We ran HSE on a pair made of a substitutional Al impurity at the Si site and an interstitial F atom in 4H-CSi (space group No. 186) (4H polytype, charge -1, spin 1/2, on the hexagonal site of Si, about C1 symmetry, nucleus: F with 1 Al at 1.77 Å and 1 Si at 1.83 Å, part of the defect, 2.21 Å from the atom with the most spin) (remark: this charge is never the stable one; in a test radical the isotropic part was over 25% off the all-electron value) and found that its ¹⁹F hyperfine A-tensor eigenvalue with the smallest absolute value is 67.7 MHz, its intermediate-magnitude principal value of the ¹⁹F hyperfine tensor is 68.0 MHz, its largest-magnitude ¹⁹F HFC tensor principal component is 447 MHz and its core-electron contribution A_1c to the ¹⁹F Fermi contact term is -85.7 MHz.